| Crystal | Symmetry | Method | Result | lab value |
|---|---|---|---|---|
| B1 aluminum nitride | - | PET-OMAD-S (machine-learned potential) | isotropic average of the lattice thermal conductivity tensor at 300 K 61.80 W/m-K; average κ<sub>L</sub> at 300 K (isotopically pure) 61.85 W/m-K | AlN (wurtzite, P63mc): thermal conductivity = 2.85 W/(cm K) (300 K, highest measured value) |
| HfPd<sub>2</sub>P<sub>2</sub> | P-3m1, No. 164 | r2SCAN meta-GGA | (ρλ)_c 8.373 10⁻¹⁶ Ω m² | - |